Calculated properties

| compound | space group | system | theory | remark | result |
|---|---|---|---|---|---|
| monoclinic hafnium dioxide | P2_1/c, no. 14 | Si–O defect pair (Si(Hf)–O(i)), energetically preferred configuration in each charge state | HSE | the supercell may bias an open shell's anisotropy; not checked against measurements | ∂E^f/∂ε_biax, (001) plane, tensile ε > 0, q = +1, EF = VBM 133 meV/%; dE_f/dε (uniaxial stress ∥ [100], tensile ε > 0, q = +1, EF = E_VBM) 74 meV/% |
| MgO (magnesia) | - | B–vacancy defect pair (BMg–VMg), energetically preferred configuration in each charge state | HSE | the supercell may bias an open shell's anisotropy; not checked against measurements | (dE_f/dε_∥)_min over orientations, (001) biaxial strain, tension positive, q = 0 -33 meV/%; largest (most positive or least negative) strain derivative of the formation energy among defect orientations, (001) biaxial tension, q = 0 4 meV/%; strain derivative of the defect formation energy for uniaxial stress along [110] (tensile strain positive), charge state 0, minimum over defect orientations -39 meV/%; strain derivative of the defect formation energy for uniaxial stress along [110] (tensile strain positive), charge state 0, maximum over defect orientations 39 meV/% |
| tetragonal germanium oxide | - | Si–vacancy defect pair (SiGe–VGe), energetically preferred configuration in each charge state | HSE | the supercell may bias an open shell's anisotropy; not checked against measurements | ∂E^f/∂ε_biax, (001) plane, tensile ε > 0, q = -3, EF = VBM -184 meV/%; strain derivative of the defect formation energy for uniaxial stress along [100] (tensile strain positive), charge state -3, EF at the VBM, minimum over defect orientations -61 meV/%; maximum strain derivative of the defect formation energy over orientations, uniaxial tension along [100], charge state -3, Fermi level at the VBM -40 meV/% |
| monoclinic gallia | - | Al–O defect pair (Al(Ga)–O(i)), energetically preferred configuration in each charge state | HSE | the supercell may bias an open shell's anisotropy; not checked against measurements | ∂E^f/∂ε_biax, (001) plane, tensile ε > 0, q = +1, EF = VBM -91 meV/%; dE_f/dε (uniaxial stress ∥ [100], tensile ε > 0, q = +1, EF = E_VBM) -2 meV/% |
| bixbyite In2O3 | Ia-3 | interstitial F, in its lowest form at each charge | DD-r²SCAN | the supercell may bias an open shell's anisotropy; not checked against measurements | (dE_f/dε_∥)_min over orientations, (001) biaxial strain, tension positive, q = 0 -123 meV/%; largest (most positive or least negative) strain derivative of the formation energy among defect orientations, (001) biaxial tension, q = 0 -61 meV/%; strain derivative of the defect formation energy for uniaxial stress along [110] (tensile strain positive), charge state 0, minimum over defect orientations -81 meV/%; strain derivative of the defect formation energy for uniaxial stress along [110] (tensile strain positive), charge state 0, maximum over defect orientations 0 meV/% |
| α-aluminium oxide | R-3c, no. 167 | Ta on the Al site (TaAl), energetically preferred configuration in each charge state | DD-r²SCAN | the supercell may bias an open shell's anisotropy; not checked against measurements | ∂E^f/∂ε_biax, (001) plane, tensile ε > 0, q = +1, EF = VBM -192 meV/%; strain derivative of the defect formation energy for uniaxial stress along [100] (tensile strain positive), charge state +1, EF at the VBM, minimum over defect orientations -83 meV/%; maximum strain derivative of the defect formation energy over orientations, uniaxial tension along [100], charge state +1, Fermi level at the VBM -47 meV/% |
| InGaZnO4 (indium gallium zinc oxide) | P2/m, no. 10 | Hf–vacancy defect pair (HfIn–VIn), cation-ordered structure, lowest-energy configuration for each charge state | DD-r²SCAN | the supercell may bias an open shell's anisotropy; not checked against measurements | ∂E^f/∂ε_biax, (001) plane, tensile ε > 0, q = -1, EF = VBM 34 meV/%; dE_f/dε (uniaxial stress ∥ [100], tensile ε > 0, q = -1, EF = E_VBM) 25 meV/% |
| sinoite (disilicon dinitride oxide) | - | vacancy–H defect pair (V(O)–H(i)), energetically preferred configuration in each charge state | r²SCAN | the supercell may bias an open shell's anisotropy; not checked against measurements | ∂E^f/∂ε_biax, (001) plane, tensile ε > 0, q = -2, EF = VBM 11 meV/%; dE_f/dε (uniaxial stress ∥ [100], tensile ε > 0, q = -2, EF = E_VBM) 19 meV/% |
| α-quartz silicon dioxide | P3_221, no. 154 | B–P defect pair (BSi–PSi), energetically preferred configuration in each charge state | HSEsol | the supercell may bias an open shell's anisotropy; not checked against measurements | ∂E^f/∂ε_biax, (001) plane, tensile ε > 0, q = +1, EF = VBM 118 meV/%; strain derivative of the defect formation energy for uniaxial stress along [100] (tensile strain positive), charge state +1, EF at the VBM, minimum over defect orientations 34 meV/%; maximum strain derivative of the defect formation energy over orientations, uniaxial tension along [100], charge state +1, Fermi level at the VBM 63 meV/% |
| tetragonal rutile stannic oxide | - | In–H defect pair (In(Sn)–H(i)), energetically preferred configuration in each charge state | DD-r²SCAN | the supercell may bias an open shell's anisotropy; not checked against measurements | ∂E^f/∂ε_biax, (001) plane, tensile ε > 0, q = +1, EF = VBM -123 meV/%; strain derivative of the defect formation energy for uniaxial stress along [100] (tensile strain positive), charge state +1, EF at the VBM, minimum over defect orientations -51 meV/%; maximum strain derivative of the defect formation energy over orientations, uniaxial tension along [100], charge state +1, Fermi level at the VBM 2 meV/% |
| monoclinic ZrO2 | P21/c | Pd on Zr's site, in its lowest form at each charge | HSE | the supercell may bias an open shell's anisotropy; not checked against measurements | ∂E^f/∂ε_biax, (001) plane, tensile ε > 0, q = -1, EF = VBM -48 meV/%; dE_f/dε (uniaxial stress ∥ [100], tensile ε > 0, q = -1, EF = E_VBM) -59 meV/% |
| beta-Si3N4 | P63/m | Pt on Si's site, in its lowest form at each charge | DD-r²SCAN | the supercell may bias an open shell's anisotropy; not checked against measurements | ∂E^f/∂ε_biax, (001) plane, tensile ε > 0, q = -1, EF = VBM -172 meV/%; strain derivative of the defect formation energy for uniaxial stress along [100] (tensile strain positive), charge state -1, EF at the VBM, minimum over defect orientations -221 meV/%; maximum strain derivative of the defect formation energy over orientations, uniaxial tension along [100], charge state -1, Fermi level at the VBM 48 meV/% |
| zircon-type hafnium orthosilicate | - | Mn on the Hf site (MnHf), energetically preferred configuration in each charge state | r²SCAN | the supercell may bias an open shell's anisotropy; not checked against measurements | rate of change of formation energy with (001) in-plane biaxial tensile strain at charge 0 233 meV/%; strain derivative of the defect formation energy for uniaxial stress along [100] (tensile strain positive), charge state 0, minimum over defect orientations 103 meV/%; strain derivative of the defect formation energy for uniaxial stress along [100] (tensile strain positive), charge state 0, maximum over defect orientations 118 meV/% |